Computed values

When AgRhPuO6 (C2/c) is calculated with r²SCAN, the electrons per atom (filled shells, Ag 4d) is 9.5, the band centre from the Fermi level (filled shells, Ag 4d) is -2.95 eV, the electrons per atom (filled shells, Rh 4d) is 7.1, the band centre from the Fermi level (filled shells, Rh 4d) is -3.41 eV, the electrons per atom (filled shells, Pu 6d) is 1.5 and the band centre from the Fermi level (filled shells, Pu 6d) is -5.12 eV.